DFT results

According to GGA-PBEsol, LiNaTe (Pnma) has a formation energy of -0.99 eV/atom.